MgCd2ZnSe4 (P3m1), (11-20) surface, 8.4 Å film; HSE06 hybrid DFT; E$_{vac}$ − E$_{VBM}$ 6.5 eV
Rb$_{2}$KOCl(110) slab (Cmcm), slab thickness = 7.9 Å; r2SCAN meta-GGA; E$_{vac}$ − E$_{VBM}$ 1.8 eV
ordered InP$_{0.75}$As$_{0.25}$, (11$\bar{2}$0) surface slab, approximately 10 Å thick, {110} in cubic notation, with nitrogen replacing the outermost arsenic; HSE06 hybrid DFT; E$_{vac}$ − E$_{VBM}$ 5.5 eV
CaMg$_{5}$Se$_{6}$(010) slab (C2/m), slab thickness = 17.6 Å; HSE06 hybrid DFT; E$_{vac}$ − E$_{VBM}$ 5.6 eV
half-Heusler VRuSb(110) slab, slab thickness = 10.6 Å; r2SCAN meta-GGA; E$_{vac}$ − E$_{VBM}$ 4.4 eV
Mo$_{2}$S$_{2}$SeTe (Pm), two-dimensional crystal, layer count 3; TASK (remark: doubtful); E$_{vac}$ − E$_{VBM}$ 3.6 eV
Pb$_{4}$CdS$_{5}$(001) slab (Immm), slab thickness = 10.3 Å; HSE06 hybrid DFT; E$_{vac}$ − E$_{VBM}$ 4.5 eV
MgC2 (P42/mnm), (100) surface, 3.9 Å film; r2SCAN meta-GGA; E$_{vac}$ − E$_{VBM}$ 6.9 eV
MgZn2WN4 (I-42m), (100) surface, 9.4 Å film; GGA-PBEsol; E$_{vac}$ − E$_{VBM}$ 5.8 eV
AcLaS$_{4}$, (010) surface slab, thickness t ≈ 8 Å (ordered-cell indices), Lu substitution at the outermost Ac sites; HSE06 hybrid DFT; E$_{vac}$ − E$_{VBM}$ 5.2 eV
BaAuSbTe$_{3}$(010) slab (P2$_{1}$/m), slab thickness = 4.4 Å; HSEsol; E$_{vac}$ − E$_{VBM}$ 5.0 eV
Ga$_{4}$BP$_{5}$(11$\bar{2}$0) slab (R3m), slab thickness = 3.7 Å; GGA-PBEsol; E$_{vac}$ − E$_{VBM}$ 5.6 eV
ordered Zr$_{0.5}$Ti$_{0.5}$O$_{2}$, (110) surface slab, t$_{film}$ ≈ 7 Å, surface ∥ parent {100}_tet, S replacing the outermost O; HSE06 hybrid DFT; E$_{vac}$ − E$_{VBM}$ 7.5 eV
Br₃NaSn (Cmc2₁, No. 36), isolated sheet, layer count 1; HISS; E$_{vac}$ − E$_{VBM}$ 7.1 eV
Na$_{3}$GaI$_{4}$(100) slab (I4/mmm), slab thickness = 12.8 Å; r2SCAN meta-GGA; E$_{vac}$ − E$_{VBM}$ 5.1 eV
MgH$_{2}$OCl$_{2}$(001) slab (Pnma), slab thickness = 11.3 Å; HSE12; E$_{vac}$ − E$_{VBM}$ 6.6 eV